formula, case, theory, remark, ΔEB(Na 1s) relative to Na_i (q = +1) [eV], "initial-state component of the Na 1s XPS chemical shift, referenced to the sodium interstitial in the +1 charge state [eV]", final-state component of the Na 1s CLS (vs. Na_i with q = +1) [eV]
diamond cubic elemental silicon, "sodium–gallium complex (Na_i–Ga_Si), charge 0, atom: Na with 1 Ga at 2.50 Å and 9 Si at 2.53 to 2.79 Å, part of the defect", r2SCAN ΔSCF, "such values missed their lab check, which had only other elements; one k-point can split like atoms by about 0.3 eV", -0.51, -0.53, 0.02